First-principles data

* intermetallic Zr2Co2Cu (space group P4/mbm), (100) face, slab thickness = 13.2 Å: HSE12s near-Fermi-level density of states (DOS, window half-width ≈ 0.2 eV) 0.772 states/eV per atom
* ZrNbAlC (space group P-3m1), (11-20) surface, 8.0 Å film: DFT-LDA near-Fermi-level density of states (DOS, window half-width ≈ 0.2 eV) 0.693 states/eV per atom
* VMo6 (space group R-3m), (0001) surface, 18.8 Å film: r²SCAN near-Fermi-level density of states (DOS, window half-width ≈ 0.2 eV) 0.566 states/eV per atom
* Ir2CaSiGe (space group I4mm), (100) face, slab thickness = 8.2 Å: r²SCAN near-Fermi-level density of states (DOS, window half-width ≈ 0.2 eV) 0.368 states/eV per atom
* intermetallic Mg8La (space group I4/mmm), (110) face, slab thickness = 20.3 Å: r²SCAN near-Fermi-level density of states (DOS, window half-width ≈ 0.2 eV) 0.518 states/eV per atom
* BaIrNiAs2 (barium iridium nickel arsenide) (space group I-4m2), (100) face, slab thickness = 6.0 Å: r2SCAN+rVV10 near-Fermi-level density of states (DOS, window half-width ≈ 0.2 eV) 0.284 states/eV per atom
* ordered TaW0.5Mo1.5N2 (space group P4mm): HSEsol near-Fermi-level density of states (DOS, window half-width ≈ 0.2 eV) 0.235 states/eV per atom
* intermetallic Sc4RhCu2Ga (space group R-3m), (10-10) face, slab thickness = 6.6 Å: SG4 near-Fermi-level density of states (DOS, window half-width ≈ 0.2 eV) 0.704 states/eV per atom
* intermetallic Ag4Cu3 (space group I4/mmm), (001) face, slab thickness = 12.6 Å: SCAN+rVV10 near-Fermi-level density of states (DOS, window half-width ≈ 0.2 eV) 0.268 states/eV per atom
* intermetallic NbW2Mo4 (space group Fmmm), (110) face, slab thickness = 5.1 Å: DFT-LDA near-Fermi-level density of states (DOS, window half-width ≈ 0.2 eV) 1.077 states/eV per atom
* intermetallic TiCu2, (10-10) surface slab, around 7 Å in thickness: DFT-LDA near-Fermi-level density of states (DOS, window half-width ≈ 0.2 eV) 1.039 states/eV per atom
* 2H-TaS2 (space group P63/mmc), sheet, 1 layer: rev-vdW-DF2 (remark: doubtful: the average over energy may be far from the value at the Fermi level itself, and can even change the other way) near-Fermi-level density of states (DOS, window half-width ≈ 0.2 eV) 0.792 states/eV per atom
* intermetallic FeAuZn (space group P4/nmm), (101) face, slab thickness = 11.3 Å: r2SCAN+rVV10 near-Fermi-level density of states (DOS, window half-width ≈ 0.2 eV) 0.480 states/eV per atom, largest local spin magnetic moment μ_spin 3.126 μ_B
* Ni2SnSb (space group Pbcm), (100) surface, 7.9 Å film: HSE near-Fermi-level density of states (DOS, window half-width ≈ 0.2 eV) 0.527 states/eV per atom
* WTiC2 (tungsten titanium carbide) (space group P31m), (10-10) face, slab thickness = 5.9 Å: HSE near-Fermi-level density of states (DOS, window half-width ≈ 0.2 eV) 0.417 states/eV per atom
* UCuSb2 (space group P4/nmm), (101) surface, 7.8 Å film: DFT-LDA near-Fermi-level density of states (DOS, window half-width ≈ 0.2 eV) 2.651 states/eV per atom, spin polarization ratio near the Fermi energy 78.57 %, largest local spin magnetic moment μ_spin 2.225 μ_B
* intermetallic TaNbMoCr (space group F-43m): rMS-RPBEl near-Fermi-level density of states (DOS, window half-width ≈ 0.2 eV) 0.757 states/eV per atom, mean Fermi speed 6.075 10⁵ m/s
* intermetallic InSn3Bi (space group P21/m), (010) face, slab thickness = 8.0 Å: GGA-PBEsol (remark: doubtful: the cells may differ in a second way, such as a distortion that only some of them made, so their differences needn't come from the stated change) near-Fermi-level density of states (DOS, window half-width ≈ 0.2 eV) 0.390 states/eV per atom
* Sc2GeN (space group P63/mmc): optPBE-vdW near-Fermi-level density of states (DOS, window half-width ≈ 0.2 eV) 0.302 states/eV per atom
* intermetallic Sr2Pt2InSn3 (space group Cm): r2SCAN+SOC near-Fermi-level density of states (DOS, window half-width ≈ 0.2 eV) 0.367 states/eV per atom
* VFeSb (vanadium iron antimonide) (space group P63/mmc), (10-10) face, slab thickness = 11.3 Å: r2SCAN+rVV10 near-Fermi-level density of states (DOS, window half-width ≈ 0.2 eV) 0.840 states/eV per atom, spin polarization ratio near the Fermi energy -0.36 %, largest local spin magnetic moment μ_spin 3.179 μ_B
* HfNb2Ge (hafnium niobium germanide) (space group Cmcm): HSE near-Fermi-level density of states (DOS, window half-width ≈ 0.2 eV) 0.504 states/eV per atom
* Sc2Rh4Pt2B (space group I4/mmm), (101) surface, 18.4 Å film: r²SCAN near-Fermi-level density of states (DOS, window half-width ≈ 0.2 eV) 0.861 states/eV per atom
* intermetallic FeNi2 (space group Cmcm), (001) face, slab thickness = 5.2 Å: HSE (remark: doubtful: the cells may be in different spin or electronic states, so their differences needn't come from the stated change) near-Fermi-level density of states (DOS, window half-width ≈ 0.2 eV) 0.212 states/eV per atom, spin polarization ratio near the Fermi energy 41.17 %, largest local spin magnetic moment μ_spin 3.363 μ_B